SiO2 (silica) (space group #1), silver-for-silicon substitution (site 4 of 4), substitution level 1/8
functional: MS2
theoretical maximum gap around the Fermi energy: 3.902 eV
theoretical E_gap (HOMO-LUMO): 0.980 eV
experiment: undoped SiO2 (quartz, P3121): band gap 9.0 eV (approximate)